Calculated properties

| Formula | Case | Theory | Remark | ε(+3/0) − E_VBM, 4H-SiC [eV] |
|---|---|---|---|---|
| a Si vacancy with added H near the interface of SiO2 on the polar faces of 4H-SiC | 0.7 Å into the 4H-SiC from interface 1, the Si face, (0001), of 4H-SiC against SiO2 | hybrid DFT (HSE06) | one site in one model; the passivant doesn't stay bonded at the defect; the defect moves or rebonds away from this site; includes a wider rearrangement of the stack; its depth differs with its charge; this method missed its lab check | 0.98 |